Computed values

* cubic Sc₃SiC in Pm3̄m: DFT (r2SCAN) magnetic moment per atom 0.00 μB per atom